Simulation summary

| Crystal | Space group | System | Theory | Remark | Computed band-gap energy [eV] |
|---|---|---|---|---|---|
| BaB2O3F2 | P21 | start: r²SCAN | GW (G0W0@r2SCAN) | - | 10.55 |
| CsPrCdTe3 | Cmcm, No. 63 | - | HSE | 4f levels left out | 2.14 |